BLYP predicts that hexagonal MgMoN2 in P63/mmc has a computed smallest valence-to-conduction band gap at the same k-point of 1.631 eV.
r²SCAN+SOC gives trigonal VWC in P31m a cell volume per atom of 11.6 Å³/atom.
PET-OMAD-S (machine-learned potential) predicts that tetragonal CaMgSb in I4/mmm has an E_form of -0.77 eV/atom.
r²SCAN+SOC predicts that tetragonal Hf3VC4 in I4/mmm (using the Hf3TaC4 cell parameters) has an average DOS within approximately ±0.2 eV of the Fermi level of 0.354 states/eV per atom.
DFT (PBEsol) predicts that orthorhombic Ba2SrO3 in Immm has a me* of 0.50 m_0.
r2SCAN meta-GGA gives Mg2B in P-3m1 a cell volume per atom of 15.8 Å³/atom.
MS-B86bl predicts that hexagonal V2CGe in P63/mmc has a cell volume per atom of 11.7 Å³/atom.
r2SCAN meta-GGA predicts that rhombohedral Pd2NiIn4 in R-3m (using the Pd2NiSn4 cell parameters) has an average DOS within approximately ±0.2 eV of the Fermi level of 0.493 states/eV per atom.
DFT (PBEsol) predicts that ScRhIr2 in P4/mmm (remark: without LO-TO splitting) has a maximum zone-center phonon frequency (no LO-TO splitting) of 260 cm^-1.
DFT (PBEsol) predicts that trigonal LaHfPd2Ga2 in P-3m1 has an E_form of -0.78 eV/atom.
PET-OMAD-S (machine-learned potential) predicts that Nb2Zr4B3C in C2 has a G_Hill of 70.22 GPa, a VRH Young's modulus of 181.8 GPa, a Poisson's ratio νH in the Hill approximation of 0.294, an isotropic aggregate VP of 6.122 km/s, a polycrystalline shear wave velocity of 3.305 km/s and a Debye temperature ΘD from the average sound velocity of 441.7 K.
DFT (PBEsol) gives AlP in P42/mnm a total energy per atom referenced to the zinc-blende (B3) structure of 70.70 meV atom⁻¹.
AM05 predicts that hexagonal HfCuGe in P63/mmc (remark: doubtful: it includes the strain energy of another functional's geometry) has an E_form of -0.51 eV/atom.
DFT (PBEsol) gives BaCaZn in P4/mmm an in-plane ρλ product of 15.11 10⁻¹⁶ Ω m², a ρ0λ along c of 23.48 10⁻¹⁶ Ω m², a Poisson's ratio νH in the Hill approximation of 0.228, an isotropic aggregate VP of 3.142 km/s, a polycrystalline shear wave velocity of 1.865 km/s and a Debye temperature ΘD from the average sound velocity of 189.1 K.
DFT (PBEsol) predicts that hexagonal BaAgP in P-6m2 (-1.5% [0001] uniaxial strain) has a strain energy per atom of 1.576 meV atom⁻¹ and a σ (uniaxial, tension positive) of -1.296 GPa.
DFT (PBEsol) predicts that MoPt4 in I4/m (+1% biaxial strain in the (001) plane) has an average DOS within approximately ±0.2 eV of the Fermi level of 0.909 states/eV per atom, a strain energy per atom of 3.593 meV atom⁻¹ and an average in-plane normal stress (+ tensile, − compressive) of 3.804 GPa.